Simulation summary

| Formula | Space group | Method | Atomic volume [Å³ per atom] |
|---|---|---|---|
| scandium niobate | C2/m | PBEsol | 13.6 |
| InO | I4/mmm | r²SCAN | 18.3 |
| Sr4Au4BiSb3 | P-43m | PBEsol | 28.1 |
| RbClF$_2$ | R$\bar{3}$m | PET-MAD-S 1.6 (machine-learned potential) | 26.0 |
| In2Ga2SSe3 | Pm | r²SCAN+D4 | 26.4 |
| In3GaO6 | R3 | r²SCAN+rVV10 | 11.8 |
| MoSi | P2$_1$3 | rev-vdW-DF2 | 14.5 |
| InPd$_2$Zr | P6$_3$/mmc | PBEsol | 18.2 |